Crystal; Symmetry; Case; Theory; Remark; Result
orthorhombic Ga₃Fe₅; Cmmm; -; r2SCAN; doubtful: it relaxed to a cell whose proportions differ from the given one's by over 8%; "density of states within about 0.4 eV of the Fermi level 0.462 states/eV per atom; spin polarisation near the Fermi level -32.57 %; largest spin moment on one atom 2.774 μB"
Y5ScN6; C2/m; (010) surface, 5.1 Å film; HSE06; doubtful: the k-mesh, or the interpolation on it, may be too coarse; calculated smallest direct gap 0.250 eV